Computed values

- AlSiO2(BO3) in P-1: r2SCAN+rVV10 ρ_calc 3.08 g cm⁻³, energy of cohesion 6.61 eV atom⁻¹
- Sc3AsO6 in P-1: r2SCAN+rVV10 ρ_calc 3.89 g cm⁻³, E_compound − E_competing phases 135 meV atom⁻¹, energy of cohesion 6.41 eV atom⁻¹
- Ti3C in P63/mcm: r²SCAN ρ_calc 4.41 g cm⁻³, E_compound − E_competing phases 161 meV atom⁻¹, energy of cohesion 5.82 eV atom⁻¹, DOS at the Fermi level 0.87 per eV per atom
- ScMoN2 in F-43m: r²SCAN ρ_calc 6.66 g cm⁻³, E_compound − E_competing phases -24 meV atom⁻¹, energy of cohesion 6.20 eV atom⁻¹
- In3P2 in P3m1: r2SCAN+rVV10 ρ_calc 5.17 g cm⁻³, E_compound − E_competing phases 52 meV atom⁻¹, energy of cohesion 3.24 eV atom⁻¹, DOS at the Fermi level 0.19 per eV per atom
- Ti3CrC in Pm-3m: r²SCAN ρ_calc 4.65 g cm⁻³, E_compound − E_competing phases 162 meV atom⁻¹, energy of cohesion 5.32 eV atom⁻¹, DOS at the Fermi level 0.62 per eV per atom
- Pa2ZnSi2 in P4/mbm: r²SCAN ρ_calc 9.89 g cm⁻³, E_compound − E_competing phases 49 meV atom⁻¹, energy of cohesion 5.10 eV atom⁻¹, DOS at the Fermi level 1.11 per eV per atom
- Co4Zn in R-3m: r²SCAN ρ_calc 8.94 g cm⁻³, E_compound − E_competing phases 59 meV atom⁻¹, energy of cohesion 4.04 eV atom⁻¹, DOS at the Fermi level 0.51 per eV per atom
- Zr4TaB2 in Pm: r²SCAN ρ_calc 7.93 g cm⁻³, E_compound − E_competing phases 32 meV atom⁻¹, energy of cohesion 6.61 eV atom⁻¹, DOS at the Fermi level 0.48 per eV per atom
- beta-MoGe2 in I4/mmm: r²SCAN ρ_calc 8.88 g cm⁻³, energy of cohesion 4.56 eV atom⁻¹, DOS at the Fermi level 0.116 per eV per atom [lab value: density 8.91 g/cm³ (β, MoSi2 type, X-ray)]
- BaW2O7 in P21/c: r²SCAN ρ_calc 7.16 g cm⁻³, E_compound − E_competing phases 31 meV atom⁻¹, energy of cohesion 6.41 eV atom⁻¹
- GaRhO2(SeO3) in P212121, nonmagnetic calculation: r2SCAN+U+rVV10 ρ_calc 6.28 g cm⁻³
- Sc3GaO4 in P21/c: r²SCAN ρ_calc 4.27 g cm⁻³, E_compound − E_competing phases 98 meV atom⁻¹, energy of cohesion 6.49 eV atom⁻¹, DOS at the Fermi level 0.06 per eV per atom
- Sr3Fe2O5 in Cmmm: r2SCAN+U ρ_calc 5.32 g cm⁻³, E_compound − E_competing phases 88 meV atom⁻¹
- Ca2OSe in C2/m: r²SCAN ρ_calc 3.57 g cm⁻³, E_compound − E_competing phases 159 meV atom⁻¹, energy of cohesion 5.00 eV atom⁻¹
- Zr7B8N3 in P-3m1: r²SCAN ρ_calc 6.49 g cm⁻³, E_compound − E_competing phases 25 meV atom⁻¹, energy of cohesion 7.10 eV atom⁻¹, DOS at the Fermi level 0.17 per eV per atom
- DyNiPtO4 in P-1: r2SCAN+U ρ_calc 10.11 g cm⁻³, E_compound − E_competing phases 107 meV atom⁻¹, DOS at the Fermi level 0.09 per eV per atom
- LiNi2O(PO4) in Cc: r2SCAN+U ρ_calc 4.24 g cm⁻³, E_compound − E_competing phases 126 meV atom⁻¹
- VSbF8 in C2: r2SCAN+rVV10 ρ_calc 3.89 g cm⁻³, E_compound − E_competing phases 45 meV atom⁻¹, energy of cohesion 4.26 eV atom⁻¹
- GaSi in R-3m: r²SCAN ρ_calc 3.76 g cm⁻³, E_compound − E_competing phases 114 meV atom⁻¹, energy of cohesion 3.64 eV atom⁻¹, DOS at the Fermi level 0.23 per eV per atom
- Cs2LiYF6 in Fm-3m: r²SCAN ρ_calc 4.64 g cm⁻³, E_compound − E_competing phases 31 meV atom⁻¹, energy of cohesion 4.82 eV atom⁻¹
- Sr3RuO5 in C2/c: r²SCAN ρ_calc 5.57 g cm⁻³, E_compound − E_competing phases 41 meV atom⁻¹, energy of cohesion 5.33 eV atom⁻¹
- Sc2Au4ZnAl in P4/mmm: r²SCAN ρ_calc 11.53 g cm⁻³, E_compound − E_competing phases 31 meV atom⁻¹, energy of cohesion 4.04 eV atom⁻¹, DOS at the Fermi level 0.46 per eV per atom
- FeSeF7 in P21: r2SCAN+U+rVV10 ρ_calc 3.52 g cm⁻³, E_compound − E_competing phases 16 meV atom⁻¹